Calculated properties

lanthanum yttrium sulfide (LaYS3) (P3m1, no. 156) / PET-OMAD-S (machine-learned potential) / elastic stiffness constant C44: 37.81 GPa
RuIr3O8 (R-3, no. 148) / SevenNet-0 (machine-learned potential) / elastic stiffness constant C44: 94.01 GPa / ν (Hill average): 0.344 / polycrystalline longitudinal sound velocity: 5.945 km s⁻¹ / shear sound speed (polycrystalline): 2.896 km s⁻¹ / θ_D from the mean sound velocity: 450.3 K
SiGe (P-3m1, no. 164) / DFT (PBE) / elastic stiffness constant C44: 43.37 GPa
cubic tantalum carbide / DFT (PBEsol) / elastic stiffness constant C44: 183.8 GPa / ν (Hill average): 0.226 / polycrystalline longitudinal sound velocity: 6.692 km s⁻¹ / shear sound speed (polycrystalline): 3.983 km s⁻¹ / θ_D from the mean sound velocity: 591.3 K; vs experiment: C44 190 GPa (B1, single crystal, neutron data), Poisson's ratio 0.24 (face centered cubic), Debye temperature 459 K (NaCl type, 298 K, diffraction, X-ray Debye-Waller factors)